Computed values

[r²SCAN] IrSr2O5(001) surface (Pnma, #62): surface energy = 0.68 J/m²
[r²SCAN] Ga2Co3Mn3(12-38) surface (R3m, #160): surface energy = 2.25 J/m²
[r²SCAN] Y3Pt (Pnma), (110) surface: surface energy = 1.17 J/m²
[r²SCAN] GaAg2BS4(101) surface (I-4, #82): surface energy = 0.36 J/m²
[r²SCAN] NbTaO2N2(112) surface (P2_1, #4): surface energy = 1.62 J/m²
[r²SCAN] Ti3La2CaSr2O12(111) surface (P1, #1): surface energy = 1.10 J/m²
[r²SCAN] GaNiV2(112) surface (Immm, #71): surface energy = 2.08 J/m²
[r²SCAN] FeSiB(11-1) surface (C2/m, #12): surface energy = 1.80 J/m²
[r²SCAN] OsGe2(20-1) surface (C2/m, #12): surface energy = 1.21 J/m²
[r²SCAN] TmScIn (P63/mmc), (11-24) surface: surface energy = 1.20 J/m²
[r²SCAN] MgAl2GeN4 (Pmn21), (100) surface: surface energy = 2.20 J/m²
[r²SCAN] In6PtK(100) surface (P4/mmm, #123): surface energy = 0.57 J/m²
[r²SCAN] SmSc(BO3)2 (R-3), (10-17) surface: surface energy = 1.10 J/m²
[r²SCAN+rVV10] YSb3S6 (P21/m), (10-2) surface: surface energy = 0.30 J/m²
[r²SCAN+rVV10] Th2Tl3NaTe6(001) surface (C2/m, #12) (remark: may be polar): surface energy = 0.69 J/m²
[r²SCAN] TiZn2O4(001) surface (P4_322, #95) (remark: may be polar): surface energy = 1.63 J/m²